{"formula": "K2MgPb", "sg": "Cmcm", "xc": "r²SCAN", "volume per atom [Å³/atom]": 40.0}
{"formula": "AgBiS4Sr2", "sg": "P2/m", "xc": "r²SCAN+rVV10", "occupied S 3p band center relative to the valence band maximum [eV]": -2.37}
{"formula": "PdTiZn2", "sg": "F-43m", "xc": "r²SCAN", "free-carrier plasma frequency [eV]": 3.18, "v_F,rms [×10⁵ m/s]": 3.40, "ρ·λ [×10⁻¹⁶ Ω m²]": 18.6}
{"formula": "AuFeI4", "sg": "I-4", "xc": "r²SCAN+U+rVV10 shifted to the HSE06 gap", "calculated offset of the absorption onset above the band gap [eV]": 0.10, "direct absorption edge (α = 10 μm⁻¹) [eV]": 2.01, "absorption coefficient at 589 nm from direct transitions [per μm]": 29, "maximum theoretical PV efficiency for a 0.5-micrometer-thick absorber (direct absorption only) [%]": 24.1}